formula & case & method & remark & infrared intensity per cell for polarization perpendicular to the surface [km/mol] \\
\hline
alpha-cristobalite SiO$_2$ (101) surface carrying 4.9 × 10¹⁴ single silanols/cm² & band of the bend of OH bonded to Si (mixed with the Si-O stretch of OH bonded to Si; the 3rd highest in wavenumber of 4 such; one mode per cell) at the reacting site after the step O-H* + Si(nPr)(OMe)3 → O-Si(nPr)(OMe)2* + MeOH, in-plane cell area of 1.6 nm² & GGA-PBEsol & not checked against measurements; the product may have lower forms & 110 \\